Compound  Symmetry  Case  Theory  Remark  Result
Cl replacing Al at the coincidence heterointerface of RuAl(110) and the Si-terminated (111) face of 3C-SiC  -  optimal segregation site, A = 1.64 nm² per solute, coincidence lattice of 13:20 surface meshes, azimuthal rotation 16.1°, SiC strained by 0.8% and -1.3%  r2SCAN  an idealized interface, with no sites tried inside the SiC; the host has moments that may be an artifact  shortest Cl-Si distance from the solute 2.13 Å; shortest Cl-Ru distance from the solute 2.44 Å; Bader charge of the Cl solute -0.77 e; Hirshfeld magnetic moment of the Cl solute 0.00 μB; Voronoi volume of the Cl solute 15.1 Å³
ScAl7N8  Cm  La on Al's site, an ordered alloy, on the 2a site with 4 N neighbours at a mean 1.91 Å, in the growth that favours it most, with chemical potentials relative to the elements of -0.42 eV for La and -0.59 eV for Al  r2SCAN with HSE06 band edges + a polaron self-interaction correction  the host itself is unstable; the chemical potentials are unsure; not converged with the cell's size; not checked against measurements  formation energy with Fermi level at valence band top (charge +1) 1.52 eV
elemental silicon-I  -  Vac_{Si}-Vac_{Si} associate, charge -1, spin 1/2, about Cs symmetry, nucleus: Si with 3 Si at 2.36 to 2.40 Å, 3.58 Å from the atom with the most spin, mean of 2 alike  PBEsol on HSE06 geometries  the ground state is unsure; may not be the lowest state of this charge; another electronic state than HSE06's; may be spin-contaminated; not the lowest state that a search found; the isotropic part lacks core polarization  isotropic ²⁹Si hyperfine coupling a -227 MHz; axial ²⁹Si hyperfine coupling b (A∥ = a + 2b) -11.3 MHz
two H trapped at one O vacancy in amorphous InGaZnO4  -  averaged over sites  DD-PBE0  a learned potential made the glass; not checked against measurements  reaction energy per H of filling the vacancy from H2 gas (negative if favourable) (charge 0 when empty and 0 when filled, Fermi level at the conduction band minimum) 0.16 eV; reaction energy per H of filling the vacancy from H2 gas (negative if favourable) (charge +2 when empty and 0 when filled, Fermi level at the conduction band minimum) -0.35 eV
Σ57 [-111](871) symmetric tilt GB in body-centered cubic molybdenum  -  -  r2SCAN  -  radius of the largest interstitial hole, to the nearest nucleus 2.04 Å
CdAu3  #221  (110) single crystal, in-plane transport perpendicular to [001], fully diffuse surface scattering (p = 0)  r2SCAN + a Boltzmann size-effect model  not checked against measurements; its bulk resistivity comes from a calculation that missed its lab check  thin-film resistivity at 295 K (5 nm thick) 16.6 μΩ cm; thin-film resistivity at 295 K (10 nm thick) 11.3 μΩ cm; thin-film resistivity at 295 K (20 nm thick) 8.61 μΩ cm
CdCaGe  #189  structure optimized with r2SCAN  PBEsol  -  ballistic conductance per area (across the (0001) plane) 0.0760 ×10¹⁵ S/m²; ballistic conductance per area (across the (10-10) plane) 0.0656 ×10¹⁵ S/m²; ballistic conductance per area (across the (11-20) plane) 0.0657 ×10¹⁵ S/m²; ballistic conductance per area (across the (10-11) plane) 0.0757 ×10¹⁵ S/m²
S substituting for Al at the Σ3 (111)[1-10] symmetric tilt grain boundary in CsCl-type RuAl  -  6.49 solute atoms per nm²  LAK + Landauer transport  the same calculation in r2SCAN missed its lab check on pure metals' clean boundaries; may not be converged  specific resistance added to the clean boundary's 0.44 fΩ m²; specific resistance 1.96 fΩ m²; mean electron reflection probability 73.2 %; Landauer conductance per area 0.3724 ×10¹⁵ S/m²